{"formula": "single gas-phase pair of neutral Sr atoms", "case": "lowest electronic state found, head-on collision, by centre-of-mass energy", "xc": "scalar-relativistic Hartree-Fock", "remark": "not checked against measurements", "apsis of the collision at 1 eV [Å]": 3.222, "apsis of the collision at 3 eV [Å]": 2.634, "apsis of the collision at 10 eV [Å]": 2.022, "apsis of the collision at 30 eV [Å]": 1.603, "apsis of the collision at 100 eV [Å]": 1.216, "apsis of the collision at 300 eV [Å]": 0.911}
{"formula": "isolated neutral As–Te atom pair", "case": "lowest electronic state found, head-on collision, by centre-of-mass energy", "xc": "scalar-relativistic PBE0", "remark": "not checked against measurements", "apsis of the collision at 1 eV [Å]": 1.884, "apsis of the collision at 3 eV [Å]": 1.813, "apsis of the collision at 10 eV [Å]": 1.656, "apsis of the collision at 30 eV [Å]": 1.440, "apsis of the collision at 100 eV [Å]": 1.155, "apsis of the collision at 300 eV [Å]": 0.909}
{"formula": "isolated neutral Co–Cu atom pair", "case": "lowest electronic state found, head-on collision, by centre-of-mass energy", "xc": "scalar-relativistic MP2", "remark": "not checked against measurements", "apsis of the collision at 1 eV [Å]": 1.713, "apsis of the collision at 3 eV [Å]": 1.611, "apsis of the collision at 30 eV [Å]": 1.189, "apsis of the collision at 1000 eV [Å]": 0.528, "apsis of the collision at 3000 eV [Å]": 0.3773}
{"formula": "isolated neutral Be–Cl atom pair", "case": "lowest electronic state found, head-on collision, by centre-of-mass energy", "xc": "scalar-relativistic PBE0", "remark": "not checked against measurements", "apsis of the collision at 1000 eV [Å]": 0.2645, "apsis of the collision at 3000 eV [Å]": 0.1424}
{"formula": "isolated neutral Fe–Xe atom pair", "case": "lowest electronic state found, head-on collision, by centre-of-mass energy", "xc": "scalar-relativistic MP2", "remark": "not checked against measurements", "apsis of the collision at 3 eV [Å]": 2.044, "apsis of the collision at 10 eV [Å]": 1.683, "apsis of the collision at 30 eV [Å]": 1.410, "apsis of the collision at 300 eV [Å]": 0.872, "apsis of the collision at 1000 eV [Å]": 0.624}
{"formula": "an isolated pair of neutral Ti and Au atoms", "case": "lowest electronic state found, head-on collision, by centre-of-mass energy", "xc": "scalar-relativistic MP2", "remark": "not checked against measurements", "apsis of the collision at 1 eV [Å]": 1.865, "apsis of the collision at 3 eV [Å]": 1.765, "apsis of the collision at 10 eV [Å]": 1.575, "apsis of the collision at 30 eV [Å]": 1.352, "apsis of the collision at 100 eV [Å]": 1.094}
{"formula": "isolated neutral C–Na atom pair", "case": "lowest electronic state found, head-on collision, by centre-of-mass energy", "xc": "scalar-relativistic ωB97M-V", "remark": "not checked against measurements", "apsis of the collision at 1 eV [Å]": 1.579, "apsis of the collision at 3 eV [Å]": 1.461, "apsis of the collision at 10 eV [Å]": 1.175, "apsis of the collision at 30 eV [Å]": 0.875, "apsis of the collision at 100 eV [Å]": 0.620, "apsis of the collision at 300 eV [Å]": 0.4347}
{"formula": "an isolated pair of neutral N and Sn atoms", "case": "lowest electronic state found, head-on collision, by centre-of-mass energy", "xc": "scalar-relativistic Hartree-Fock", "remark": "not checked against measurements", "apsis of the collision at 1000 eV [Å]": 0.4493, "apsis of the collision at 3000 eV [Å]": 0.2875}